{"formula": "Ba2Mg6AgAl intermetallic", "sg": "No. 166", "xc": "r2SCAN", "nearest-neighbour Mg–Ag distance [Å]": 2.64, "nearest-neighbour Mg–Al distance [Å]": 2.84, "nearest-neighbour Ba–Mg distance [Å]": 3.85}
{"formula": "calcium niobium tungsten nitride (Ca2NbWN5)", "sg": "No. 36", "xc": "r2SCAN", "nearest-neighbour W–N distance [Å]": 1.80, "nearest-neighbour Nb–N distance [Å]": 1.85, "nearest-neighbour Ca–N distance [Å]": 2.41}
{"formula": "manganese cobalt iridium germanide (MnCoIrGe)", "sg": "No. 216", "xc": "r2SCAN", "nearest-neighbour Co–Ge distance [Å]": 2.57, "nearest-neighbour Mn–Co distance [Å]": 2.57, "nearest-neighbour Mn–Ir distance [Å]": 2.57}
{"formula": "calcium cobalt oxide (CaCo2O4)", "sg": "No. 63", "xc": "r²SCAN+U", "nearest-neighbour Co–O distance [Å]": 1.87, "nearest-neighbour Ca–O distance [Å]": 2.33}